Computed values

With r2SCAN ΔSCF on r2SCAN+rVV10 geometries, we obtain for an O atom (in C4H11HfO3; bonded to C and Hf; one of 2 alike) of the adsorbed product of the step O-Hf(OEt)3* + H2O → O-Hf(OH)(OEt)2* + EtOH (earlier: Hf(OEt)4 monomer binds at O-H and loses OEt as EtOH) on (101) surface of α-cristobalite SiO2 with a single-silanol density of 4.9 nm⁻² (coverage 0.61 per nm²) (remark: its lab check passed, but had no case like this; the product may have lower forms) a binding energy E_b of the oxygen 1s level with respect to the vacuum level of the surface without adsorbates (calibrated to one measured line) of 537.02 eV, a binding energy offset of the oxygen 1s photoemission peak from the substrate's own peak of -0.96 eV, an initial-state term of ΔE_B(O 1s) relative to the substrate line of -0.48 eV and a ΔBE_final(O 1s) vs. substrate peak of -0.48 eV.